Computed values

Sc$_3$YSb$_4$ (Cmmm)
functional: r²SCAN
density of electronic states g(E) within roughly 0.4 eV on either side of the Fermi level: 0.145 states/eV per atom

MoTaHf$_2$Si$_2$ (Pmc2$_1$), neutral tantalum monovacancy, 24-atom cell
functional: GGA-PBEsol
density of electronic states g(E) within roughly 0.4 eV on either side of the Fermi level: 0.440 states/eV per atom

Al$_2$In$_3$As$_5$ (C2/m), neutral arsenic monovacancy (site 1 of 3), 30-atom cell
functional: HISS
density of electronic states g(E) within roughly 0.4 eV on either side of the Fermi level: 0.238 states/eV per atom

Ga$_3$NiSr (I4mm)
functional: WC
density of electronic states g(E) within roughly 0.4 eV on either side of the Fermi level: 0.506 states/eV per atom

Rh$_4$TiMg$_3$ (P4/mmm), palladium at the rhodium position, 1 in 16
functional: r²SCAN+D3(BJ)
density of electronic states g(E) within roughly 0.4 eV on either side of the Fermi level: 0.346 states/eV per atom

PbO$_2$ (Pnma), cadmium at the lead position, 6.25% Cd
functional: DFT-LDA
density of electronic states g(E) within roughly 0.4 eV on either side of the Fermi level: 0.687 states/eV per atom

rhombohedral MoB$_2$
functional: mBEEF
density of electronic states g(E) within roughly 0.4 eV on either side of the Fermi level: 0.286 states/eV per atom

In3Au4Sb3Bi2 (Cm), Pb substituting for Bi (next to 4 Au and 6 Sb), 1 in 6
functional: r²SCAN
density of electronic states g(E) within roughly 0.4 eV on either side of the Fermi level: 0.355 states/eV per atom

Cu$_2$RhBa (R3m)
functional: r²SCAN
remark: doubtful: the average over energy may be far from the value at the Fermi level itself, and can even change the other way
density of electronic states g(E) within roughly 0.4 eV on either side of the Fermi level: 0.534 states/eV per atom

MoW$_9$Ta$_2$ (I4/mmm), neutral tantalum monovacancy, 24-atom cell
functional: r²SCAN
density of electronic states g(E) within roughly 0.4 eV on either side of the Fermi level: 0.518 states/eV per atom

UNCl (P4/nmm)
functional: r²SCAN
remark: doubtful
density of electronic states g(E) within roughly 0.4 eV on either side of the Fermi level: 0.666 states/eV per atom
spin polarisation near the Fermi level: 99.87 %

Cu$_3$La$_4$S$_4$O$_4$ (Fmm2), neutral copper monovacancy (site 2 of 2), 30-atom cell
functional: HSE
remark: doubtful: the run may have ended in a false, metastable or unconverged electronic or spin state
density of electronic states g(E) within roughly 0.4 eV on either side of the Fermi level: 0.339 states/eV per atom